- double perovskite NbLaCa2O6: r2SCAN mean distance from the Nb site to its 6 nearest neighbours 2.005 Å
- PtNbS2Se2 (space group No. 6): rev-vdW-DF2 mean distance from the Nb site to its 6 nearest neighbours 2.547 Å